* rhombohedral AlO6Sc2Y [R3, rhombohedral]: HSE06 calculated energy band gap 6.50 eV